crystal & space group & theory & B$_0$ [GPa] \\
\hline
ScCoC$_2$ & P4/nmm & r2SCAN+rVV10 & 220 \\
Hf$_2$Pt$_3$ & I4/mmm & r2SCAN+rVV10 & 209 \\
Mg$_3$Cu$_2$Si$_2$ & Pbcm & DFT-r2SCAN & 79 \\
LaBi$_3$O$_4$Br$_4$ & Amm2 & r2SCAN+rVV10 & 43 \\